Al4Ni3 (C2/m, #12), (001) face, 4.5-Å-thick slab by vdW-DF-cx => electron work function 4.23 eV
β-diniobium nitride (P-31m, #162), (10-10) face, 4.6-Å-thick slab by revPBE => electron work function 3.07 eV
TaNb3N4 (Imm2), (100) surface, 4.4 Å film by DFT-LDA => electron work function 4.18 eV
Si4VW (Cmmm, #65), (010) face, 11.7-Å-thick slab by DFT (PBEsol) => electron work function 4.38 eV